formula, system, method, remark, "Cu 2p3/2 binding energy (referenced to the Fermi level, calibrated to one measured line) [eV]", ΔBE(Cu 2p3/2) vs. the substrate peak [eV]
bare Cu(111) slab, "surface Cu atom (bonded to 9 Cu, and to O of the adsorbate; level with the adsorbate-free surface's top heavy atom; one of 5 alike) beside reacted HNO3 (split into NO2 (on Cu) and OH (on Cu)), surface coverage 1.14 nm⁻²", RPBE ΔSCF on r2SCAN+rVV10 geometries, other products may be lower, 932.39, -0.42